Within transition-state theory on r²SCAN+rVV10, the reaction Si-O + CH3OH → Si-OCH3 + H-O of one molecule with one Si-O bond in vitreous SiO2 (for one representative 1.61 Å Si–O bond, attacked Si coordinated by 4 O, leaving O by 2 Si, Si–O–Si angle 158°) (remark: not checked against measurements; a learned potential made the glass; rough, as the saddle's unstable mode wasn't resolved; no tunnelling or back reaction) is found to have a log₁₀ A (pre-exponential factor A in s⁻¹, with zero-point correction, 900 °C) of 12.1.

Within transition-state theory on r²SCAN+rVV10, the reaction Si-H + H2O → Si-OH + H2 of one molecule with one Si-H bond in Si36N22C28H54 model of a-SiCN:H at 39 at% H (scission of one typical 1.5 Å bond, first shell of attacked Si: 1 H + 1 N + 2 C, of departing H: 1 Si) (remark: not checked against measurements; the glass is a bond-switching model; no tunnelling or back reaction) is found to have a log₁₀ A (pre-exponential factor A in s⁻¹, with zero-point correction, 900 °C) of 11.6.

Within transition-state theory on r²SCAN+rVV10, the reaction Si-O + HCl → Si-Cl + H-O of one molecule with one Si-O bond in vitreous Si2N2O (for one representative 1.64 Å Si–O bond, attacked Si coordinated by 1 O and 3 N, leaving O by 2 Si, Si–O–Si angle 126°) (remark: not checked against measurements; a learned potential made the glass; rough, as the saddle's unstable mode wasn't resolved; no tunnelling or back reaction) is found to have a log₁₀ A (pre-exponential factor A in s⁻¹, with zero-point correction, 25 °C) of 11.2, a decadic logarithm of the rate coefficient in s⁻¹ for a molecule in the site neighbouring the bond at 400 °C of -10.5, a log10 per-bond rate (s⁻¹, equilibrated with 1 bar of gas, 400 °C) of -18.0, a log₁₀ A (pre-exponential factor A in s⁻¹, with zero-point correction, 400 °C) of 12.0, a decadic logarithm of the rate coefficient in s⁻¹ for a molecule in the site neighbouring the bond at 900 °C of -0.7 and a log10 per-bond rate (s⁻¹, equilibrated with 1 bar of gas, 900 °C) of -8.1.

The reaction Si-CH3 + HCl → Si-Cl + CH4 of one molecule with one Si-CH3 bond in low-k organosilicate glass (SiCOH) with a 2:3 CH3:Si ratio (Si27C18O45H54 supercell) (for one 1.85 Å Si–C bond selected for low product energy, attacked Si coordinated by 3 O and 1 C, leaving C by 3 H and 1 Si, at 111°, 111° and 111° to the breaking bond) was studied in transition-state theory on r²SCAN+rVV10 (remark: not checked against measurements; the glass is a bond-switching model; no tunnelling or back reaction), where its log₁₀ A (pre-exponential factor A in s⁻¹, with zero-point correction, 900 °C) equals 12.3.

Within transition-state theory on r²SCAN+rVV10, the reaction Si-O + NH3 → Si-NH2 + H-O of one molecule with one Si-O bond in BPSG with an atomic ratio B:P:Si = 3:2:14 (modeled as Si28B6P4O75) (single site chosen for low TS energy, bond length: 1.66 Å, attacked Si coordination: 4 O, leaving O coordination: 1 P + 1 Si, bond angle at that O: 123°) (remark: not checked against measurements; the glass is a bond-switching model; other bonds change too; no tunnelling or back reaction) is found to have a log₁₀ A (pre-exponential factor A in s⁻¹, with zero-point correction, 25 °C) of 14.1, a decadic logarithm of the rate coefficient in s⁻¹ for a molecule in the site neighbouring the bond at 400 °C of 7.5, a log₁₀ A (pre-exponential factor A in s⁻¹, with zero-point correction, 400 °C) of 13.6, a decadic logarithm of the rate coefficient in s⁻¹ for a molecule in the site neighbouring the bond at 900 °C of 10.1 and a log₁₀ A (pre-exponential factor A in s⁻¹, with zero-point correction, 900 °C) of 13.6.

Within transition-state theory on r²SCAN+rVV10, the reaction Si-Si + HCl → Si-Cl + H-Si of one molecule with one Si-Si bond in hydrogenated amorphous silicon carbide (SiC:H) with 42% H (modelled as Si40C44H60) (at one 2.39 Å bond picked as typical, with the attacked Si bonded to 1 H, 2 C and 1 Si, and the leaving Si to 2 C and 2 Si at angles of 95°, 115° and 130° to the bond) (remark: not checked against measurements; the glass is a bond-switching model; the highest of 2 saddles; no tunnelling or back reaction) is found to have a log₁₀ A (pre-exponential factor A in s⁻¹, with zero-point correction, 25 °C) of 13.9, a decadic logarithm of the rate coefficient in s⁻¹ for a molecule in the site neighbouring the bond at 400 °C of -1.2, a log10 per-bond rate (s⁻¹, equilibrated with 1 bar of gas, 400 °C) of -11.7, a log₁₀ A (pre-exponential factor A in s⁻¹, with zero-point correction, 400 °C) of 13.2, a decadic logarithm of the rate coefficient in s⁻¹ for a molecule in the site neighbouring the bond at 900 °C of 4.7 and a log10 per-bond rate (s⁻¹, equilibrated with 1 bar of gas, 900 °C) of -4.2.

The reaction La-O + NH3 → La-NH2 + H-O of one molecule with one La-O bond in vitreous LaAlO3 (at one typical 2.59 Å bond of the attacked LaO7 unit, leaving-group O attached to 1 Al and 3 La, its other bonds at 92°, 99° and 102° to this one) was studied in transition-state theory on r²SCAN+rVV10 (remark: not checked against measurements; a learned potential made the glass; other bonds change too; a higher saddle may lie on the way; no tunnelling or back reaction), where its log₁₀ A (pre-exponential factor A in s⁻¹, with zero-point correction, 25 °C) equals 14.4, its log₁₀ A (pre-exponential factor A in s⁻¹, with zero-point correction, 400 °C) equals 13.5 and its log₁₀ A (pre-exponential factor A in s⁻¹, with zero-point correction, 900 °C) equals 13.2.

Within transition-state theory on r²SCAN+rVV10, the reaction B-N + H2 → B-H + H-N of one molecule with one B-N bond in amorphous Si28B24N54C8H10 cell representing SiBCN with 8 at.% H (at a 1.46 Å bond chosen as representative, where the B under attack is bound to 2 N and 1 C and the departing N to 2 B and 1 Si, that N having back bonds at 113° and 137° to the bond) (remark: not checked against measurements; the glass is a bond-switching model; other bonds change too; no tunnelling or back reaction) is found to have a log₁₀ A (pre-exponential factor A in s⁻¹, with zero-point correction, 25 °C) of 8.8, a log₁₀ A (pre-exponential factor A in s⁻¹, with zero-point correction, 400 °C) of 9.2 and a log₁₀ A (pre-exponential factor A in s⁻¹, with zero-point correction, 900 °C) of 9.2.

Within transition-state theory on r²SCAN+rVV10, the reaction Si-O + NH3 → Si-NH2 + H-O of one molecule with one Si-O bond in OH-containing amorphous SiO2 (OH/Si molar ratio 1/6, cell composition Si36O75H6) (for one representative 1.61 Å Si–O bond, attacked Si coordinated by 4 O, leaving O by 2 Si, Si–O–Si angle 134°) (remark: not checked against measurements; the glass is a bond-switching model; rough, as the saddle's unstable mode wasn't resolved; no tunnelling or back reaction) is found to have a log₁₀ A (pre-exponential factor A in s⁻¹, with zero-point correction, 900 °C) of 10.9.

The reaction Al-O + HF → Al-F + H-O of one molecule with one Al-O bond in amorphous Al2SiO5 (at one 1.8 Å bond picked as typical, with the attacked Al bonded to 4 O, and the leaving O to 1 Si and 2 Al at angles of 92° and 138° to the bond) was studied in transition-state theory on r²SCAN+rVV10 (remark: not checked against measurements; a learned potential made the glass; other bonds change too; rough, as the saddle's unstable mode wasn't resolved; no tunnelling or back reaction), where its log₁₀ A (pre-exponential factor A in s⁻¹, with zero-point correction, 25 °C) equals 13.4, its log₁₀ A (pre-exponential factor A in s⁻¹, with zero-point correction, 400 °C) equals 13.2 and its log₁₀ A (pre-exponential factor A in s⁻¹, with zero-point correction, 900 °C) equals 13.1.

Within transition-state theory on r²SCAN+rVV10, the reaction Si-F + HF → Si-F + HF of one molecule with one Si-F bond in Si36F8O68 model of FSG (SiOF) containing 7 atom % F (single 1.58 Å bond chosen as typical, d(Si–F) = 1.58 Å and d(Si–O) = 1.60, 1.60, 1.61 Å at the attacked Si, leaving F coordinated to 1 Si) (remark: not checked against measurements; the glass is a bond-switching model; no tunnelling or back reaction) is found to have a log₁₀ A (pre-exponential factor A in s⁻¹, with zero-point correction, 25 °C) of 13.5, a decadic logarithm of the rate coefficient in s⁻¹ for a molecule in the site neighbouring the bond at 400 °C of 1.1, a log10 per-bond rate (s⁻¹, equilibrated with 1 bar of gas, 400 °C) of -2.8, a log₁₀ A (pre-exponential factor A in s⁻¹, with zero-point correction, 400 °C) of 12.7, a decadic logarithm of the rate coefficient in s⁻¹ for a molecule in the site neighbouring the bond at 900 °C of 5.8 and a log10 per-bond rate (s⁻¹, equilibrated with 1 bar of gas, 900 °C) of 0.8.

Within transition-state theory on r²SCAN+rVV10, the reaction Si-N + H2O → Si-OH + H-N of one molecule with one Si-N bond in Si52N56H16 supercell representing Si-rich amorphous SiN:H with 13 at% H (scission of a representative 1.71 Å bond, with 4 N around the attacked silicon and 3 Si around the leaving nitrogen, whose other bonds lie 105° and 117° from it) (remark: not checked against measurements; the glass is a bond-switching model; the attacked bond doesn't fully break; no tunnelling or back reaction) is found to have a log₁₀ A (pre-exponential factor A in s⁻¹, with zero-point correction, 25 °C) of 13.0, a decadic logarithm of the rate coefficient in s⁻¹ for a molecule in the site neighbouring the bond at 400 °C of -2.1, a log10 per-bond rate (s⁻¹, equilibrated with 1 bar of gas, 400 °C) of -5.7, a log₁₀ A (pre-exponential factor A in s⁻¹, with zero-point correction, 400 °C) of 12.1, a decadic logarithm of the rate coefficient in s⁻¹ for a molecule in the site neighbouring the bond at 900 °C of 3.6 and a log10 per-bond rate (s⁻¹, equilibrated with 1 bar of gas, 900 °C) of -1.1.

The reaction Si-O + H2 → Si-H + H-O of one molecule with one Si-O bond in phosphosilicate glass with one P to eight Si (modelled as Si32P4O74) (at one 1.62 Å bond picked as typical, with the attacked Si bonded to 4 O, and the leaving O to 2 Si at an angle of 137° to the bond) was studied in transition-state theory on r²SCAN+rVV10 (remark: not checked against measurements; the glass is a bond-switching model; no tunnelling or back reaction), where its log₁₀ A (pre-exponential factor A in s⁻¹, with zero-point correction, 900 °C) equals 11.5.

The reaction Si-O + HF → Si-F + H-O of one molecule with one Si-O bond in H-free amorphous silicon oxycarbide with 9 at.% C (Si42C10O64 model) (for one representative 1.6 Å Si–O bond, attacked Si coordinated by 3 O and 1 C, leaving O by 2 Si, Si–O–Si angle 131°) was studied in transition-state theory on r²SCAN+rVV10 (remark: not checked against measurements; the glass is a bond-switching model; the attacked bond doesn't fully break; a higher saddle may lie on the way; no tunnelling or back reaction), where its log₁₀ A (pre-exponential factor A in s⁻¹, with zero-point correction, 25 °C) equals 11.7, its decadic logarithm of the rate coefficient in s⁻¹ for a molecule in the site neighbouring the bond at 400 °C equals 0.4, its log10 per-bond rate (s⁻¹, equilibrated with 1 bar of gas, 400 °C) equals -3.1, its log₁₀ A (pre-exponential factor A in s⁻¹, with zero-point correction, 400 °C) equals 11.4, its decadic logarithm of the rate coefficient in s⁻¹ for a molecule in the site neighbouring the bond at 900 °C equals 5.0 and its log10 per-bond rate (s⁻¹, equilibrated with 1 bar of gas, 900 °C) equals 0.5.

Within transition-state theory on r²SCAN+rVV10, the reaction Si-O + H2 → Si-H + H-O of one molecule with one Si-O bond in low-k organosilicate glass (SiCOH) with a 1:1 CH3:Si ratio (Si22C22O33H66 supercell) (for one representative 1.63 Å Si–O bond, attacked Si coordinated by 3 O and 1 C, leaving O by 2 Si, Si–O–Si angle 133°) (remark: not checked against measurements; the glass is a bond-switching model; no tunnelling or back reaction) is found to have a log₁₀ A (pre-exponential factor A in s⁻¹, with zero-point correction, 900 °C) of 10.6.

Within transition-state theory on r²SCAN+rVV10, the reaction Si-N + H2O → Si-OH + H-N of one molecule with one Si-N bond in Si46N32C26H28 model of a-SiCN:H at 21 at% H (one typical site, r(Si–N) = 1.81 Å, CN of attacked Si = 3 N + 1 C, CN of leaving N = 3 Si, θ(Si–N–Si) = 113°, 121° from the reacting bond) (remark: not checked against measurements; the glass is a bond-switching model; other bonds change too; the highest of 2 saddles; rough, as the saddle's unstable mode wasn't resolved; no tunnelling or back reaction) is found to have a log₁₀ A (pre-exponential factor A in s⁻¹, with zero-point correction, 25 °C) of 12.5, a log₁₀ A (pre-exponential factor A in s⁻¹, with zero-point correction, 400 °C) of 12.5 and a log₁₀ A (pre-exponential factor A in s⁻¹, with zero-point correction, 900 °C) of 12.6.